Simulation summary

compound	symmetry	functional	photovoltaic efficiency limit for an absorber thickness of 50 nm [%]	computed absorption onset relative to the band gap [eV]
KNaSe	Pnma	an independent-particle absorption spectrum (r2SCAN, shifted to HSE06's gap)	1.4	0.06
chalcopyrite silver thioaluminate	I-42d	an independent-particle absorption spectrum (r2SCAN, shifted to HSE06's gap)	0.5	0.19